Y8Ge5Te (I-4, tetragonal), neutral carbon in an interstitial position, supercell of 28 atoms; rev-vdW-DF2; N(E) within ~0.4 eV of E_F: 0.524 states/eV per atom
ordered Cu2Te0.5Se2.5 (Pmmn, orthorhombic), substitutional phosphorus impurity at the selenium site (next to 4 Cu), 1 of 20 replaced; WC; N(E) within ~0.4 eV of E_F: 0.562 states/eV per atom
NbPtPd4 (Cmmm, orthorhombic); LDA (VWN); N(E) within ~0.4 eV of E_F: 0.715 states/eV per atom
BaRh6Ge4 (P-6m2, hexagonal); HSE12s; N(E) within ~0.4 eV of E_F: 0.305 states/eV per atom
CaRu2Ga3 (Cmcm, orthorhombic); r²SCAN; N(E) within ~0.4 eV of E_F: 0.533 states/eV per atom
Sc2Pt3CuSi4 (P-4m2, tetragonal), substitutional cobalt impurity at the platinum site (12-fold site), 1 of 12 replaced; r²SCAN; N(E) within ~0.4 eV of E_F: 0.452 states/eV per atom
Ni3Sn4 (R-3m, rhombohedral), neutral nickel vacancy (next to 2 Ni and 6 Sn), supercell of 28 atoms; GGA-PBEsol; N(E) within ~0.4 eV of E_F: 0.417 states/eV per atom
LaScNi2Ga2 (P-3m1, trigonal); r²SCAN; N(E) within ~0.4 eV of E_F: 0.759 states/eV per atom
Sc3Ni8In (R3m, rhombohedral), substitutional gallium impurity at the indium site, 1 of 4 replaced; r²SCAN+rVV10; N(E) within ~0.4 eV of E_F: 0.788 states/eV per atom
ScCu9In2 (C2/m, monoclinic); BEEF-vdW; N(E) within ~0.4 eV of E_F: 0.479 states/eV per atom
LiIn2BiSe2 (I-4m2); BEEF-vdW (remark: doubtful); N(E) within ~0.4 eV of E_F: 0.120 states/eV per atom
TaMoC2 (P-3m1, trigonal), substitutional germanium impurity at the carbon site, 1 of 18 replaced; GGA-PBEsol; N(E) within ~0.4 eV of E_F: 0.538 states/eV per atom
YAu3 (Pmmn, orthorhombic); LDA; N(E) within ~0.4 eV of E_F: 0.350 states/eV per atom
trivanadium tetrasulfide (V3S4) (P63/m, hexagonal), substitutional tellurium impurity at the sulfur site (4-fold site), 1 of 16 replaced; r²SCAN; N(E) within ~0.4 eV of E_F: 0.522 states/eV per atom
Hf5Sn3 (P63/mcm, hexagonal), substitutional niobium impurity at the hafnium site (8-fold site), 1 of 20 replaced; r²SCAN+D3(BJ)-ATM+SOC; N(E) within ~0.4 eV of E_F: 0.570 states/eV per atom
Sr2Ni4Ga3Sn (C222, orthorhombic); HSE; N(E) within ~0.4 eV of E_F: 0.417 states/eV per atom
silver trifluoride (AgF3) (Im-3, cubic), substitutional oxygen impurity at the fluorine site, 1 of 24 replaced; TM; N(E) within ~0.4 eV of E_F: 0.372 states/eV per atom
Sc4P3Te (P63/mmc); HSE; N(E) within ~0.4 eV of E_F: 0.214 states/eV per atom
Mg14NbCu (P-6m2, hexagonal), neutral magnesium vacancy (next to 2 Cu and 10 Mg), supercell of 48 atoms; rev-vdW-DF2; N(E) within ~0.4 eV of E_F: 0.411 states/eV per atom
Hf2Ge (I4/mcm, tetragonal), substitutional ruthenium impurity at the hafnium site, 1 of 16 replaced; LDA; N(E) within ~0.4 eV of E_F: 0.520 states/eV per atom
Pd2MnTe4 (I41/amd, tetragonal); LDA; N(E) within ~0.4 eV of E_F: 0.663 states/eV per atom; spin polarisation near the Fermi level: -12.62 %; max. atomic spin moment m_s: 2.567 μB
SrCa2Zn2 (I4/mmm, tetragonal); GGA-PBEsol; N(E) within ~0.4 eV of E_F: 0.963 states/eV per atom
SrLaTi2O6 (I-42m, tetragonal); HSE; N(E) within ~0.4 eV of E_F: 0.242 states/eV per atom
CsTe2O6 (Fd-3m); rMS-RPBEl; N(E) within ~0.4 eV of E_F: 0.059 states/eV per atom
PdPt2Sb2 (R-3m, rhombohedral), substitutional gallium impurity at the antimony site, 1 of 14 replaced; r²SCAN+SOC; N(E) within ~0.4 eV of E_F: 0.386 states/eV per atom
Au3Ag2In4 (P3m1, trigonal), neutral silver antisite on the gold site (next to 1 Ag and 7 In), supercell of 36 atoms; r²SCAN; N(E) within ~0.4 eV of E_F: 0.339 states/eV per atom
Zr4NbAu3 (P4/mmm), Pd substituting for Au (8-fold site), 1 in 12; GGA-PBEsol; N(E) within ~0.4 eV of E_F: 1.077 states/eV per atom
4Hb-tantalum diselenide (P63/mmc, hexagonal), substitutional scandium impurity at the tantalum site (site 1 of 2), 1 of 16 replaced; HSE06+D3(BJ) (remark: doubtful: the cells may differ in a second way, such as a distortion that only some of them made, so their differences needn't come from the stated change); N(E) within ~0.4 eV of E_F: 0.360 states/eV per atom
LaScIn (P4/nmm, tetragonal), substitutional tin impurity at the indium site, 1 of 8 replaced; GGA-PBEsol; N(E) within ~0.4 eV of E_F: 1.353 states/eV per atom
Hf3AlN (Cmcm), Ru substituting for Hf (15-fold site), 1 in 18; AM05; N(E) within ~0.4 eV of E_F: 0.509 states/eV per atom
SrCo2Ga3 (Cmcm), neutral Co interstitial, 24-atom cell; HSE; N(E) within ~0.4 eV of E_F: 0.219 states/eV per atom; spin polarisation near the Fermi level: 8.22 %; M_tot per cell: 14.55 μB; max. atomic spin moment m_s: 1.866 μB
LaZrGe (I4/mmm, tetragonal); r²SCAN; N(E) within ~0.4 eV of E_F: 1.185 states/eV per atom